Computed values

formula; symmetry; system; functional; remark; result
gaseous RuH(PF3)⁻; -; triplet, anion of: hydrido(trifluorophosphine)ruthenium; ωB97M-V//ωB97X-D3(BJ); the singlet is spin-contaminated, so the true gap is probably about twice this; Eel(S = 0) − Eel(S = 1) 0.35 eV
Si(110) surface with all other sites capped by H; -; band of the umbrella of CH3 bonded to Si (one mode per cell) at the reacting site after the step SiH3CH3(g) → SiH2CH3* + H* (at two bonded surface atoms (bare Si and bare Si)), 1.3 nm² per periodic cell; GGA-PBEsol; "not checked against measurements; the product may have lower forms"; infrared intensity per cell for polarization perpendicular to the surface 4.0 km/mol
Rh(211): cyclo[C(O)CCHCH2CCHCHCH2]* → cyclo[C(O)CCHCHCCHCHCH2]* + H*; -; -; optB88-vdW//rev-vdW-DF2; the same calculation in rev-vdW-DF2 missed its lab check; activation energy from the adsorbed reactant 0.76 eV
reaction Ir(cod)* → Ir* + cod* on Al/Ir-terminated IrAl(110); -; cod: 1,5-cyclooctadiene; harmonic transition-state theory on rev-vdW-DF2; "this method missed its lab check on barriers; a much lower path may exist; DFT didn't follow the whole path"; "lg(k_fwd/s⁻¹) at 200 °C -13.4; lg(k_fwd/s⁻¹) at 300 °C -8.9; lg(k_fwd/s⁻¹) at 400 °C -5.7; base-10 logarithm of the per-site reverse rate constant in s⁻¹ at 300 °C and unit coverages 3.1"
gallium-doped SiGe (F-43m) with a dopant concentration of 2.2×10²⁰ atoms/cm³ (0.926% of the germanium replaced); -; chemically ordered alloy, periodic neutral impurities, r2SCAN lattice of the undoped host, spin-orbit coupling neglected; r²SCAN; the same calculation in HSE06 missed its lab check; "optical hole mass with EF shifted rigidly in the undoped host bands to give the same hole count 0.288 m₀; unscreened plasma energy of the undoped host in the rigid-band approximation at the same hole concentration 1.02 eV"
SiO2 with an amorphous structure; -; one NO molecule, one supercell's bottleneck, ring window of 9 Si + 9 O atoms, centered 2.25 Å from the nearest atom of the guest-free host, minimum contact distance d(O–O) = 2.51 Å; r²SCAN on r²SCAN+rVV10 geometries; "not checked against measurements; a learned potential made the glass; the search can miss sites where the gas takes an electron or reacts"; "permeation energy barrier ΔE_perm (top of the easiest pathway through the glass, with the free gas as zero) 0.90 eV; diffusion barrier (highest point on the lowest-barrier path through the glass, relative to the lowest-energy site) 1.03 eV"
aqueous cleavage of the Zn-O bond of Zn(OH)(H2O)2-OZn(OH)(H2O)2 (a cluster model of an oxide of In, Ga, Zn or Sn, such as IGZO or ITO) by water (helped by NH3); -; 3 additional explicit water molecules, 1 M etchant, hydrolysis; ωB97M-V/SMD//B3LYP-D4; "this method missed its lab check; includes the metal's uptake of water; the metal may hold too few waters; forms with a further bridge, which can be much lower, were left out"; "ΔEel(separated reactants → reactant complex) -89.0 kJ mol⁻¹; transition-state electronic energy for Zn–O bond cleavage relative to separated reactants -52.8 kJ mol⁻¹; electronic energy change from the isolated reactants to the product complex -66.1 kJ mol⁻¹"
wurtzite beryllia; P6_3mc; point defect Sb_Be, direction-averaged, q = +1, n_def = 1e20 cm⁻³, carrier-phonon scattering not included; HSE06 (partly with r²SCAN force constants) + T-matrix and Boltzmann transport; the same calculation in r2SCAN missed its lab check on dopants that give free carriers; lattice thermal conductivity κL at 300 K in the mass-only approximation for defect scattering 191 W/(m K)
aqueous SiF2-Si on an edge of a ten-atom cage cut from silicon and capped with H, as on a (100) face; -; reactant, before attack at the bond written as a dash; B3LYP-D4/C-PCM; -; length of the Si–Si bond to the leaving group 2.346 Å
carbon (C); Fd-3m; under uniaxial tension along [100], all other stress components relaxed; r²SCAN; -; d(C–C) (most elongated C–C bond, tensile strain ε = 42.5%) 1.821 Å
amorphous phase of In-Ga-Zn-O with 5:1:3 cation stoichiometry; -; "In atom (neighbours O at 2.09, 2.22, 2.24, 2.30 and 2.45 Å; H at 1.79 Å; nearest metal In at 3.11 Å; 1.79 Å from the defect) at an O vacancy holding two H (charge 0; as two H on metals; the missing O was bonded to 3 In and 1 Zn; nearest metals In at 2.0 Å, In at 2.5 Å, Zn at 2.5 Å, In at 2.7 Å and In at 2.8 Å)"; HSE06 on r²SCAN geometries; "such values missed their lab check, which had only other elements; a learned potential made the glass; includes a lasting rearrangement of the glass"; "¹¹⁵In nuclear quadrupole coupling constant (C_Q) -399 MHz; quadrupolar asymmetry 0.29"
gas-phase dissociative ionization e⁻ + AlCl3(NMe3) → AlCl2(NMe3) + Cl⁺ + 2 e⁻; -; -; B2GP-PLYP-D3(BJ)//ωB97X-D3(BJ); not checked against measurements; thermodynamic threshold (T = 0 K) 18.27 eV
titanium aluminide (TiAl); P4/mmm; L10 structure, in tension along [001], other stresses relaxed; r²SCAN; -; "strain energy at 15% tensile strain 133.1 meV/atom; strain energy at 17.5% tensile strain 177.9 meV/atom"
fluorinated β-Ga2O3(010), with 11.6 F per nm²; -; reaction Ga(C2H5)2* + F* → Ga vacancy + GaF(C2H5)2(g) at a top Ga atom (originally bonded to 3 F and 2 O), 1.37 nm² cell; r²SCAN+rVV10; "not checked against measurements; a state may be metastable; the surface is metastable, as it has a lower form"; energy required for desorption of the etch product 3.47 eV
[SnCl(OH)(H2O)2]⁰(aq); -; seesaw-shaped, spin multiplicity 1; B3LYP-D4/C-PCM with no outer waters; -; maximum harmonic frequency ω_max 3822 cm-1
elementary step Si3H8* → SiH3SiH2SiH2* + H* on the Si termination of C54-TiSi2(111) at 8.8 nm⁻² Si precoverage; -; slab cell with a surface area of 1.36 nm²; rev-vdW-DF2; not checked against measurements; reaction energy with each species adsorbed separately -0.61 eV
gaseous Nb(NMe2)2⁻; -; triplet, anion of: bis(dimethylamido)niobium; r²SCAN-D4//ωB97X-D3(BJ); the singlet is spin-contaminated, so the true gap is probably about twice this; Eel(S = 0) − Eel(S = 1) 0.13 eV
Ru; P63/mmc; in shear on (10-10) along [0001], other stresses relaxed; r²SCAN; -; shear modulus G at small strain 199 GPa
TiO2 in the rutile structure with Al on 2 of the Ti sites and 1 O site left vacant in 8 formula units; -; (101) film commensurately strained to a RuO2 substrate, minimum-energy configuration among those examined, P1, ideal rutile crystal axes, single domain, 0 K, all strains held constant; LDA; "the same calculation in r2SCAN+rVV10 missed its lab check; undoped rutile TiO2 comes out much too soft"; "ΔD/(ε0 ΔE) normal to the film between E = ±1 MV/cm 58.6; polarisation response to a 1 MV/cm field normal to the film, in the less polarisable sense 5.02 μC/cm²; out-of-plane energy storage density at 1 MV/cm (stiffer polarity) 2.48 J/cm³"
molybdenum phosphide (MoP); P-6m2; unsupported (0001) film with a thickness of 0.8 nm, made, 5 atomic layers, Mo-terminated on both sides, ordered H adlayer of 5.5 atoms/nm² on the top surface, T = 300 K, transport along [11-20]; PBEsol on rescaled r²SCAN geometries; "not checked against measurements; functionals differ widely on its moments"; "ballistic electrical conductance per unit transverse length 7.87 G₀/nm; Sharvin conductance per unit area 0.772 ×10¹⁵ S/m²; (G_bal/A)/(G_bal/A)_bulk 1.23; σ/σ_bulk (same constant τ) 0.465; G_bal/G_bal,clean along the same crystal direction 0.744"
CH2NC on Al/Co-terminated CoAl(110); -; -; r²SCAN+rVV10//rev-vdW-DF2; "the same calculation in rev-vdW-DF2 missed its lab check; the slab's lower magnetic state isn't used"; formation energy referenced to gas-phase CH4, NH3 and H2 3.20 eV
gaseous SiCl(NCO); -; name: chloro(isocyanato)silicon; binary-encounter-Bethe (BEB) theory on Hartree-Fock orbitals with an ωB97M-V threshold; not checked against measurements; "Maxwellian-averaged ionization rate coefficient at an electron temperature of 2 eV 2.2e-16 m³/s; Maxwellian-averaged ionization rate coefficient at an electron temperature of 3 eV 1.8e-15 m³/s; Maxwellian-averaged ionization rate coefficient at an electron temperature of 5 eV 1.2e-14 m³/s; Maxwellian-averaged ionization rate coefficient at an electron temperature of 10 eV 6.5e-14 m³/s"
first transition state in the aqueous cleavage of the Si-Si bond of SiH2(OH)-SiH2PH2 (a cluster model of phosphorus-doped silicon) by water; -; "3 further explicit waters, in pure water, direct path with no adduct; at this point: Si-O forms, Si-Si breaks and H transfer"; B3LYP-D4/C-PCM; -; "length of the Si–Si bond to the leaving group 3.212 Å; modulus of the imaginary frequency ωi 74 cm-1; length of the forming Si–O bond 1.693 Å; attack angle relative to the bond to the leaving group 164 °"
a regular Si-Si bond with added H near the interface of SiO2 on Si(001) (model 3); -; 1.6 Å into the Si from interface 1; HSE; "one site in one model; the defect moves or rebonds away from this site"; "net spin magnetic moment in charge state +1 0.00 μ_B; H–Si bond length, the shortest bond of the H atom, in charge state +1 1.477 Å; intrinsic atomic orbital (IAO) partial charge of H in charge state +1 -0.08 e"